First-principles data

DFT (r2SCAN) predicts that Zr2CoSb (P2_1/m) has an electronic density of states N(EF) with SO coupling of 0.59 per eV per atom.
DFT (r2SCAN) gives SrLaGa4 (P6/mmm) a Ga 4p orbital occupancy per atom of 2.4 and an occupied Ga 4p band centre relative to EF of -2.17 eV.
DFT (r2SCAN) gives ordered Ba0.5Sr0.5Si (Amm2) a C_abs/V of a small sphere in water (400–700 nm) of 12 μm²/μm³ and a C_abs/V of a small sphere in water (700–1350 nm) of 5.7 μm²/μm³.
DFT (r2SCAN) gives CaMgIn3 (I-4m2) an unscreened Drude plasma energy of 4.43 eV, a minimum principal-axis bare plasma energy ħω_p,min of 3.28 eV, a lowest plasmon excitation energy of 11.24 eV, a percentage of solar radiation absorbed by an opaque slab of 40 %, a visible light transmission (VLT) through a 10 nm film of 16 % and a spectral extent of optical hyperbolicity of 0.32 eV.
hybrid DFT (HSE06) gives RbKPdAs (Ama2) a maximum absolute local magnetic moment on Pd (atomic-sphere integration) of 0.19 μ_B and a maximum absolute local magnetic moment on As (atomic-sphere integration) of 0.14 μ_B.
DFT (r2SCAN) predicts that Co2MoGa (P4/mmm) has a Co 3d orbital occupancy per atom of 7.8, an occupied Co 3d band centre relative to EF of -2.58 eV, a Mo 4d orbital occupancy per atom of 5.3, an occupied Mo 4d band centre relative to EF of -3.00 eV, a Ga 4s orbital occupancy per atom of 1.1 and an occupied Ga 4s band centre relative to EF of -7.92 eV.
DFT (r2SCAN) gives Sc2Zn3In3 (P-6m2) a mean atomic volume of 19.5 Å³/atom.
DFT (r2SCAN) predicts that orthorhombic Sr2Si (Pnma) has a Si 3p orbital occupancy per atom of 4.4 and a VBM-referenced center of mass of the occupied Si 3p partial DOS of -0.84 eV.
DFT (r2SCAN) predicts that K2IrTa3O12 (R-3m) has a K 3p orbital occupancy per atom of 6.0, an occupied K 3p band centre relative to EF of -12.76 eV, an Ir 5d orbital occupancy per atom of 5.8, an occupied Ir 5d band centre relative to EF of -5.78 eV, a Ta 5d orbital occupancy per atom of 2.3 and an occupied Ta 5d band centre relative to EF of -4.00 eV.
DFT (r2SCAN) gives Al2CO (I-42d) a nearest-neighbour Al–C distance of 1.91 Å and a nearest-neighbour Al–O distance of 1.96 Å.
r2SCAN+rVV10 predicts that BiHfSe (C2/m) has an average net Bader charge per Bi atom of -0.60 e, an average net Bader charge per Hf atom of 1.69 e and an average net Bader charge per Se atom of -1.08 e.
DFT (r2SCAN) predicts that NiRh3In4 (I4/mmm) has a perceptual lightness L* of 73, a CIELAB a* of 2, a b* coordinate in CIELAB colour space of 5 and a C* (CIELAB color) of 5.
r2SCAN+rVV10 predicts that C16H14O2 (P21) has a C 2p orbital occupancy per atom of 2.8, a VBM-referenced center of mass of the occupied C 2p partial DOS of -4.43 eV, a H 1s orbital occupancy per atom of 0.7, a VBM-referenced center of mass of the occupied H 1s partial DOS of -5.35 eV, an O 2p orbital occupancy per atom of 4.4 and a VBM-referenced center of mass of the occupied O 2p partial DOS of -3.52 eV.
hybrid DFT (HSE06) predicts that GdCdSbO (P4/nmm) has a calculated band gap of 0.97 eV.
DFT (r2SCAN) gives HfZr3N (Cm) a Hf 5d orbital occupancy per atom of 2.8, an occupied Hf 5d band centre relative to EF of -1.30 eV, a Zr 4d orbital occupancy per atom of 2.9, an occupied Zr 4d band centre relative to EF of -1.73 eV, a N 2p orbital occupancy per atom of 4.1 and an occupied N 2p band centre relative to EF of -4.83 eV.
r2SCAN+rVV10 gives C9H10HoNO9 (P-1) an average net Bader charge per N atom of -1.33 e, an average net Bader charge per H atom of 0.35 e, an average net Bader charge per Ho atom of 2.32 e, an average net Bader charge per C atom of 0.78 e and an average net Bader charge per O atom of -1.27 e.